{"formula": "Pd2TeSe3", "sg": "P21, no. 4", "case": "sheet, 1-layer slab", "xc": "r2SCAN meta-GGA", "remark": "doubtful: it includes the strain energy of another functional's geometry", "energy of formation [eV per atom]": -0.3}
{"formula": "Hf2TiN3 (hafnium titanium nitride)", "sg": "I4/mmm, no. 139", "xc": "PET-OMAD-S (machine-learned potential)", "energy of formation [eV per atom]": -1.9}
{"formula": "Na4MoWO8 (sodium molybdenum tungsten oxide)", "sg": "F-43m, no. 216", "xc": "optB88-vdW", "energy of formation [eV per atom]": -2.4}
{"formula": "Pd8Ba4P3NSb4", "sg": "I4mm, no. 107", "xc": "DFT (PBE)", "remark": "doubtful: it includes the strain energy of another functional's geometry", "energy of formation [eV per atom]": -0.5}
{"formula": "Na6AsPS4Se4", "sg": "P1, no. 1", "xc": "DFT (PBEsol)", "energy of formation [eV per atom]": -0.8}
{"formula": "TaNbP2", "sg": "Pmm2", "xc": "DFT (PBE)", "energy of formation [eV per atom]": -1.0}
{"formula": "FeCo2Ni", "sg": "I-4m2", "xc": "WC", "remark": "doubtful: it includes the strain energy of another functional's geometry", "energy of formation [eV per atom]": 0.0}
{"formula": "TiHfGe2Si2", "sg": "C2, no. 5", "xc": "DFT-LDA", "remark": "doubtful: it includes the strain energy of another functional's geometry", "energy of formation [eV per atom]": -0.5}